PBE0-D3(BJ)//ωB97X-D3(BJ) run on MoOCl4 + Si2Cl6 → MoO(SiCl3)Cl3 + SiCl4 (silylation, gas phase) (remark: not checked against measurements) finished: reaction enthalpy ΔHr (298 K) = -47.3 kJ/mol